DFT results

LDA run on hexagonal Sc₂TlRbS₄ [P-6m2] finished: E_form = -1.7 eV per atom
MS-B86bl run on tetragonal Ni₂CrMg₅O₈ [P4/mmm] finished: theoretical band gap = 0.0 eV
r²SCAN run on Ti2N2S [Cmc21], +1% uniaxial strain along [001] finished: ΔE vs. the undeformed cell = 0.482 meV per atom, uniaxial stress (tension positive) = 0.872 GPa
r²SCAN run on cubic AgPd₂Zn [Fm-3m] finished: average volume per atom = 15 A^3/atom